DFT results

Compound & Symmetry & Method & Median phonon energy weighted by contribution to the resistivity at 77 K [meV] \\
\hline
TaNb2Sn & P42/mmc & r²SCAN & 10 \\
Ca$_{2}$Ni$_{12}$As$_{7}$ & P-6, #174 & PBEsol & 12 \\
ErGa$_{3}$ & Pm-3m, #221 & r²SCAN & 11 \\
Ta2Te & P4/nmm & r²SCAN & 9.6 \\